Calculated properties

## A-La2O3, La-site Zn (Zn(La)), total magnetic moment 2 μB for q = +1 and 1 μB for q = 0
DFT (r2SCAN) results
remark: the same atoms are lower as another defect; the host itself traps this carrier about as well; this method missed its lab check
E(+/0) - E_VBM: 0.21 eV
E_CBM - E(+/0): 4.01 eV

## β-Si3N4, Si-site Ir (Ir(Si)), lowest-energy configuration for each charge state
DD-r²SCAN results
remark: not checked against measurements
E(+/0) - E_VBM: 2.07 eV
dε(+1/0)/dP, referenced to the VBM: 3 meV/GPa
pressure coefficient of EC − ε(+1/0): 11 meV/GPa

## monoclinic HfO2 (space group P21/c), Zr on Hf's site next to a vacancy of O, on the O site with 4 Hf neighbours at a mean 2.20 Å, net spin 0 μB at charge 0 and 1 μB at charge -1
DFT (r2SCAN) results
remark: this method missed its lab check
E(0/-) - E_VBM: 4.31 eV
E_CBM - E(0/-): 0.28 eV

## Au on W's site in free-standing monolayer 2H-WS2
rev-vdW-DF2 results
remark: such values missed their lab check
E(-/2-) - E_VBM: 2.46 eV
E_CBM - E(-/2-): -0.59 eV
CTL (-1/-2) w.r.t. vacuum: -3.47 eV

## Ga_int inside the layer in free-standing GaS monolayer
hybrid DFT (HSE06) results
remark: the defect holds the carrier little better than the perfect sheet does; such values missed their lab check
E(2+/+) - E_VBM: -0.64 eV
E_CBM - E(2+/+): 3.88 eV
CTL (+2/+1) w.r.t. vacuum: -7.42 eV

## atomic Li incorporated interstitially in a-C:H ([H] = 36 at.%), mean over the most stable site of each cell
DD-PBE0 on r²SCAN geometries results
remark: not checked against measurements; the glass is a bond-switching model; charge or spin leaves the guest in some cells
E(+/0) - E_VBM: 2.07 eV

## monoclinic ordered Sc0.125Al0.875N (space group Cm, no. 8), P at an interstitial site (P(i)), alloy with ordered site occupancies
r²SCAN with HSE06 band edges results
remark: a lower state may be missing; the guest may have taken a host atom's site; a charge may not be stable; the host's gap may be too narrow
E(-/3-) - E_VBM: 5.05 eV
E_CBM - E(-/3-): 0.29 eV

## GaN, defect pair of a Ga vacancy and N-site O (V(Ga)–O(N)), lowest-energy configuration for each charge state
DFT (r2SCAN) results
remark: not checked against measurements
E(-/2-) - E_VBM: 1.41 eV
dε(-1/-2)/dP, referenced to the VBM: 4 meV/GPa
pressure coefficient of EC − ε(-1/-2): 32 meV/GPa

## B adatom on free-standing monolayer 2H-WSe2
hybrid DFT (HSE06) results
remark: the same atoms are lower as another defect; such values missed their lab check
E(+/0) - E_VBM: 1.00 eV
E_CBM - E(+/0): 1.08 eV
CTL (+1/0) w.r.t. vacuum: -4.47 eV

## 4H-SiC (space group P6_3mc, no. 186), Si-site Hg (Hg(Si)), at the h site of Si, total magnetic moment 1 μ_B for q = -1 and 0 μ_B for q = -2
hybrid DFT (HSE06) results
E(-/2-) - E_VBM: 1.54 eV
E_CBM - E(-/2-): 1.60 eV

## orthorhombic ordered Hf0.5Zr0.5O2 (space group Cmmm, no. 65), Si at an interstitial site (Si(i))
DD-RSH-CAM results
remark: a lower state may be missing; this method missed its lab check
E(4+/2+) - E_VBM: 5.04 eV
E_CBM - E(4+/2+): 1.41 eV
E(2+/2-) - E_VBM: 5.47 eV
E_CBM - E(2+/2-): 0.98 eV
E(2-/4-) - E_VBM: 5.66 eV
E_CBM - E(2-/4-): 0.79 eV

## substitutional P on the S sublattice next to an adjacent V_S in the same S sublayer of unsupported monolayer 2H-MoS2
r²SCAN+rVV10+SOC results
remark: such values missed their lab check
E(-/2-) - E_VBM: 2.41 eV
E_CBM - E(-/2-): -0.68 eV
CTL (-1/-2) w.r.t. vacuum: -3.71 eV

## ZnSe, Zn-site W (W(Zn))
DD-RSH-CAM results
remark: spin-orbit coupling matters here, and is left out; less sure for a partly filled d or f shell; a charge may not be stable
E(0/-) - E_VBM: 3.06 eV
E_CBM - E(0/-): 0.02 eV

## rutile TiO2 (space group P42/mnm), F on O's site
DD-RSH-CAM results
remark: this method missed its lab check
E(+/0) - E_VBM: 3.44 eV
E_CBM - E(+/0): 0.64 eV

## adatom of O on free-standing monolayer ZrNCl (β)
r²SCAN+rVV10+SOC results
remark: the same atoms are lower as another defect; one charge is never the lowest in HSE06 (negative U); such values missed their lab check
E(0/-) - E_VBM: 2.14 eV
E_CBM - E(0/-): 0.05 eV
CTL (0/-1) w.r.t. vacuum: -4.81 eV

## wurtzite AlN (space group P63mc), Cd on Al's site, net spin 1 μB at charge 0 and 0 μB at charge -1
HISS results
remark: this method missed its lab check
E(0/-) - E_VBM: 1.35 eV
E_CBM - E(0/-): 5.27 eV